{"formula": "GaAl2P3", "sg": "P3m1", "case": "-2.4% biaxial strain in the (0001) plane", "xc": "r2SCAN", "ε_s": 9.9}
{"formula": "ThO2", "sg": "Fm-3m", "case": "+2% biaxial strain in the (001) plane, other dimensions held", "xc": "PBEsol+D3(BJ)-ATM", "ε_s": 22.3, "expt.": "unstrained ThO2 (Fm-3m): static permittivity = 18.9 (298 K)"}
{"formula": "ThGeO4", "sg": "I41/a", "case": "+1.5% biaxial strain in the (001) plane", "xc": "r2SCAN", "ε_s": 19.3}
{"formula": "3C-CSi", "sg": "F-43m", "case": "-1% equibiaxial strain in (111)", "xc": "PBEsol", "ε_s": 10.3, "expt.": "unstrained CSi (zincblende, F-43m): static permittivity = 9.72 (low frequency)"}